Ag$_2$O$_6$TeTi [R3, no. 146] / HSE06 / calculated smallest direct gap 2.68 eV / calculated energy gap including spin-orbit interaction 2.60 eV / density 6.07 g cm⁻³ / decomposition energy ΔE$_d$ (compound minus competing phases) -7 meV/atom
Co$_3$Hf$_2$Si$_4$ [Pbcn, no. 60] / r2SCAN / mean atomic volume 13 Å³ per atom
PtSi$_2$Zr$_2$ [Immm, no. 71] / r2SCAN / elastic shear modulus 104 GPa / elastic modulus 260 GPa
CsCl-type RuV / r2SCAN / maximum atomic magnetic moment μ$_{max}$ 0.93 μ_B / magnetic polarization J 0.35 T / magnitude of the spin polarization at the Fermi level 70 % / energetic preference for ferromagnetism over the lowest-lying alternative ordering 43 meV per magnetic atom
Cl$_4$K$_2$Mg [I4/mmm, no. 139] / r2SCAN+rVV10 / magnetization M 0.0 μB per atom
Al$_{11}$LaMn [C2/m, no. 12] / r2SCAN / B$_0$ 83 GPa
CoNiAs2 [P-3m1], (10-10) surface / r2SCAN / H$_2$O adsorption energy (r2SCAN) -0.38 eV / NH$_3$ adsorption energy (r2SCAN) -0.70 eV / E$_{ads}$(H$_2$O) − E$_{ads}$(NH$_3$) (r2SCAN) 0.324 eV
Li3Mg5PbBi3 [R3m], neutral Mg vacancy, Mg-rich / r2SCAN / E$_{form}$ 1.3 eV